Calculated properties

Task: estimate the DFT (r2SCAN) result for La$_2$AgGa$_3$ (space group Fmmm).
Answer: principal EFG component V$_{zz}$ at the Ag site 19.3 ×10²¹ V/m² and silver electric field gradient (EFG) asymmetry parameter 0.03

Q: What does DFT (r2SCAN) give for Bi2ZnPdO6 (space group R3)?
A: The principal EFG component V$_{zz}$ at the Zn site is 2.31 ×10²¹ V/m², the zinc electric field gradient (EFG) asymmetry parameter is 0.00, the Zn quadrupolar coupling constant C$_Q$ (absolute value) is 6.82 MHz and the highest-frequency Zn NQR line is 2.05 MHz.

Q: What does r2SCAN+rVV10 give for C13H8Co2MoO7 (space group P-1)?
A: The principal EFG component V$_{zz}$ at the Mo site is 11.4 ×10²¹ V/m², the molybdenum electric field gradient (EFG) asymmetry parameter is 0.21, the Mo quadrupolar coupling constant C$_Q$ (absolute value) is 6.06 MHz and the highest-frequency Mo NQR line is 1.80 MHz.

Q: What does DFT (r2SCAN) give for Np$_2$H$_2$SeS (space group P$\bar{3}$m1)?
A: The principal EFG component V$_{zz}$ at the S site is 1.16 ×10²¹ V/m², the sulfur electric field gradient (EFG) asymmetry parameter is 0.00, the S quadrupolar coupling constant C$_Q$ (absolute value) is 1.94 MHz and the highest-frequency S NQR line is 0.971 MHz.

Task: estimate the DFT (r2SCAN) result for ordered Au$_3$In$_{0.5}$Al$_{0.5}$ (space group C2/m).
Answer: principal EFG component V$_{zz}$ at the In site -3.20 ×10²¹ V/m², indium electric field gradient (EFG) asymmetry parameter 0.26, In quadrupolar coupling constant C$_Q$ (absolute value) 59.7 MHz, highest-frequency In NQR line 9.89 MHz, principal EFG component V$_{zz}$ at the Al site -3.53 ×10²¹ V/m² and aluminum electric field gradient (EFG) asymmetry parameter 0.45

Q: What does DFT (r2SCAN) give for CaRu2Ga2C (space group P4/mmm)?
A: The principal EFG component V$_{zz}$ at the Ca site is -1.25 ×10²¹ V/m², the calcium electric field gradient (EFG) asymmetry parameter is 0.00, the Ca quadrupolar coupling constant C$_Q$ (absolute value) is 1.23 MHz, the highest-frequency Ca NQR line is 0.264 MHz, the principal EFG component V$_{zz}$ at the Ru site is -5.73 ×10²¹ V/m² and the ruthenium electric field gradient (EFG) asymmetry parameter is 0.26.

Task: estimate the DFT (r2SCAN) result for RaLuSi4N7 (space group P63mc).
Answer: principal EFG component V$_{zz}$ at the Ra site -0.57 ×10²¹ V/m², radium electric field gradient (EFG) asymmetry parameter 0.00, principal EFG component V$_{zz}$ at the Lu site -2.52 ×10²¹ V/m², lutetium electric field gradient (EFG) asymmetry parameter 0.00, Lu quadrupolar coupling constant C$_Q$ (absolute value) 213 MHz and highest-frequency Lu NQR line 45.6 MHz

Task: estimate the DFT (r2SCAN) result for LaMn$_6$Ge$_6$ (space group Immm).
Answer: principal EFG component V$_{zz}$ at the La site -0.92 ×10²¹ V/m², lanthanum electric field gradient (EFG) asymmetry parameter 0.64, La quadrupolar coupling constant C$_Q$ (absolute value) 4.56 MHz and highest-frequency La NQR line 0.936 MHz